First-principles data

With ωB97X-D3(BJ), we obtain for gaseous SiHF3⁻ (doublet, anion of: trifluorosilane) (remark: the ion is at best metastable) a max. bond angle F-Si-H of 106 degrees.